We ran HSE06 on r2SCAN geometries on an O atom (bonded to 2 Ga and 1 Zn; 2.85 Å from the defect) at interstitial H (charge -1; as H on metal; nearest metals Ga at 1.9 Å, In at 1.9 Å, Ga at 3.2 Å, Ga at 3.2 Å and Ga at 3.4 Å) in amorphous InGaZnO4 (remark: such values missed their lab check; a learned potential made the glass; usually not the lowest form at this charge; includes a lasting rearrangement of the glass) and found that its ¹⁷O quadrupolar coupling constant C_Q is 4.60 MHz.